HfZrAs4 [Pmn21], (100) surface, 3.6 Å film by LDA → work function Φ 4.67 eV
NbVC2 [R-3m, No. 166], Vac_V^0 center, simulation box of 28 atoms by r2SCAN → electronic density of states near the Fermi level (within about 0.4 eV) 0.366 states/eV per atom
Rb2In2Br3F3 [R3m, No. 160] by PBEsol → cell volume per atom 27.0 Å3/atom
In4AlP5 [I-4], (100) surface, 9.3 Å film by PBE+D3(BJ) → valence band maximum below the vacuum level 4.38 eV
Ga2B3N2P3 [Cm, No. 8] by PBEsol → electronic density of states near the Fermi level (within about 0.4 eV) 0.148 states/eV per atom
NaSn3 [Pm-3m, No. 221] by revTPSS → cell volume per atom 25.7 Å3/atom
Mg3ZnSi2O8 [P-3m1] by PBEsol → cell volume per atom 10.5 Å3/atom
VSnH [P-6m2, No. 187] by MACE-MPA-0 (machine-learned potential) (remark: doubtful: it relaxed to a cell whose proportions differ from the given one's by over 8%) → bulk modulus B 108 GPa